| compound | space group | system | method | remark | result |
|---|---|---|---|---|---|
| CoRhTi4 | P4/mmm, #123 | neutral rhodium antisite on the cobalt site, cell size N_atoms = 24 | PBEsol | doubtful | total magnetization of the cell 0.320 Bohr magnetons; max. atomic spin moment m_s 0.168 Bohr magnetons |
| Ni5Nb3Sb5 | C2, #5 | neutral nickel antisite on the niobium site (site 2 of 2), cell size N_atoms = 26 | PBEsol | doubtful | total magnetization of the cell 0.426 Bohr magnetons; max. atomic spin moment m_s 0.180 Bohr magnetons |
| beta′-molybdic oxide | - | substitutional cadmium impurity at the molybdenum site (4-fold site), 1-in-8 replacement | SCAN+rVV10 | - | total magnetization of the cell 3.997 Bohr magnetons; max. atomic spin moment m_s 0.988 Bohr magnetons |
| ScZn2SbO6 | R3 | neutral Sb vacancy, 40-atom cell | PBEsol | - | total magnetization of the cell 5 Bohr magnetons; max. atomic spin moment m_s 0.442 Bohr magnetons |
| Pd9MnCr2 | P4/mmm, #123 | substitutional zinc impurity at the palladium site (site 3 of 4), 1-in-36 replacement | r2SCAN | doubtful | total magnetization of the cell 44.82 Bohr magnetons |
| In2Ga6Se7S | P3m1 | As substituting for Se (site 3 of 7), 1 in 21 | HSE06+D3(BJ) | doubtful | total magnetization of the cell 1 Bohr magnetons |
| stannite-type copper cadmium tin selenide | - | substitutional manganese impurity at the copper site, 1-in-10 replacement | r²SCAN+rVV10 | doubtful: the moment doesn't fit the electron count, so bands are partly filled on this k-mesh | total magnetization of the cell 4.382 Bohr magnetons; max. atomic spin moment m_s 4.346 Bohr magnetons |
| PdSi3P4 | I-42m, #121 | neutral phosphorus vacancy defect, cell size N_atoms = 32 | B1WC | doubtful | total magnetization of the cell 0.500 Bohr magnetons; max. atomic spin moment m_s 0.106 Bohr magnetons |
| defect antifluorite CoLi6O4 | - | substitutional arsenic impurity at the oxygen site, 1-in-16 replacement | TASK | - | total magnetization of the cell 13 Bohr magnetons; max. atomic spin moment m_s 2.751 Bohr magnetons |
| Al3Ga2InP6 | P-4m2, #115 | neutral gallium self-interstitial, cell size N_atoms = 24 | EV93 | doubtful | total magnetization of the cell 0.254 Bohr magnetons; max. atomic spin moment m_s 0.040 Bohr magnetons |
| VCuK2S4 | Fddd, #70 | substitutional phosphorus impurity at the sulfur site, 1-in-16 replacement | r2SCAN | - | total magnetization of the cell 1 Bohr magnetons; max. atomic spin moment m_s 0.307 Bohr magnetons |
| rhombohedral BaTiO3 | R3m | Mg substituting for Ti, 1 in 7 | WC | - | total magnetization of the cell 2 Bohr magnetons; max. atomic spin moment m_s 0.120 Bohr magnetons |
| KSe | P-62m | neutral K interstitial, 36-atom cell | r2SCAN | doubtful: the moment doesn't fit the electron count, so bands are partly filled on this k-mesh | total magnetization of the cell 0.764 Bohr magnetons; max. atomic spin moment m_s 0.043 Bohr magnetons |
| NiLa2Ba2Te2O12 | R-3, #148 | neutral lanthanum antisite on the tellurium site, cell size N_atoms = 38 | PBEsol | - | total magnetization of the cell 1 Bohr magnetons; max. atomic spin moment m_s 1.543 Bohr magnetons |
| β-trilithium tantalate | C2/c, #15 | substitutional germanium impurity at the tantalum site, 1-in-4 replacement | PBEsol+SOC | - | total magnetization of the cell 0.999 Bohr magnetons; max. atomic spin moment m_s 0.386 Bohr magnetons; max. abs. orbital moment on a single atom 0.002 Bohr magnetons |
| trigonal GST147 | - | substitutional tungsten impurity at the antimony site (site 2 of 2), 1-in-16 replacement | r2SCAN | - | total magnetization of the cell 3 Bohr magnetons; max. atomic spin moment m_s 1.993 Bohr magnetons |
| Mn2Cl2BrI | Cm, #8 | neutral chlorine vacancy defect (site 2 of 2), cell size N_atoms = 24 | HSE06 | - | total magnetization of the cell 1 Bohr magnetons; max. atomic spin moment m_s 4.628 Bohr magnetons |
| InNH5OF4 | P-1, #2 | neutral hydrogen vacancy defect (site 3 of 5), cell size N_atoms = 24 | PBEsol+D3(BJ) | - | total magnetization of the cell 1 Bohr magnetons; max. atomic spin moment m_s 0.316 Bohr magnetons |
| Al3FeTi3Si2 | P31m, #157 | neutral iron antisite on the titanium site, cell size N_atoms = 27 | HSEsol | doubtful | total magnetization of the cell 2.493 Bohr magnetons |
| ReSTe | F-43m | Ge substituting for Re, 1 in 16 | PBEsol | doubtful: the moment doesn't fit the electron count, so bands are partly filled on this k-mesh | total magnetization of the cell 1.75 Bohr magnetons; max. atomic spin moment m_s 0.348 Bohr magnetons |
| keatite (silicon dioxide) | - | substitutional erbium impurity at the silicon site (site 1 of 2), 1-in-12 replacement | PBEsol | - | total magnetization of the cell 4 Bohr magnetons; max. atomic spin moment m_s 3.067 Bohr magnetons |
| H3SBr | R3m, #160 | neutral hydrogen vacancy defect, cell size N_atoms = 35 | SCAN+rVV10 | - | total magnetization of the cell 0.998 Bohr magnetons; max. atomic spin moment m_s 0.365 Bohr magnetons |
| trizinc divanadate (Zn3V2O8) | Cmce, #64 | substitutional tungsten impurity at the zinc site (site 2 of 2), 1-in-6 replacement | r2SCAN | - | total magnetization of the cell 4 Bohr magnetons |
| Ca6S5 | C2/m | N substituting for S (site 3 of 3), 1 in 15 | r2SCAN | - | total magnetization of the cell 1 Bohr magnetons; max. atomic spin moment m_s 0.016 Bohr magnetons |
| Mg4STe3 | Pmm2 | As substituting for S, 1 in 4 | r2SCAN | - | total magnetization of the cell 1 Bohr magnetons; max. atomic spin moment m_s 0.445 Bohr magnetons |
| TaAlPb2O6 | R-3, #148 | substitutional germanium impurity at the aluminum site, 1-in-4 replacement | PBEsol | doubtful: the moment doesn't fit the electron count, so bands are partly filled on this k-mesh | total magnetization of the cell 0.774 Bohr magnetons; max. atomic spin moment m_s 0.062 Bohr magnetons |
| In5Ga2As7 | R3m | Ge substituting for Ga (site 1 of 2), 25% Ge | PBEsol | doubtful | total magnetization of the cell 0.112 Bohr magnetons; max. atomic spin moment m_s 0.030 Bohr magnetons |
| ferroelectric LiTaO3 | R3c | Pt substituting for Li, 1 in 8 | PBEsol | - | total magnetization of the cell 1 Bohr magnetons; max. atomic spin moment m_s 0.562 Bohr magnetons |
| VPbAsO6 | P312, #149 | neutral vanadium self-interstitial, cell size N_atoms = 27 | r²SCAN+rVV10 | - | total magnetization of the cell 5 Bohr magnetons; max. atomic spin moment m_s 1.632 Bohr magnetons |
| InBiO4 | Cmmm | N substituting for O (next to 2 Bi and 1 In), 1 in 16 | EV93 | - | total magnetization of the cell 1 Bohr magnetons; max. atomic spin moment m_s 0.629 Bohr magnetons |
| MnLi2TeO6 | C2, #5 | neutral oxygen vacancy defect (site 2 of 3), cell size N_atoms = 30 | r²SCAN+rVV10 | - | total magnetization of the cell 9 Bohr magnetons; max. atomic spin moment m_s 2.625 Bohr magnetons |
| cotunnite hafnium dioxide | - | substitutional cadmium impurity at the hafnium site, 1-in-8 replacement | r²SCAN+rVV10 | - | total magnetization of the cell 2 Bohr magnetons; max. atomic spin moment m_s 0.409 Bohr magnetons |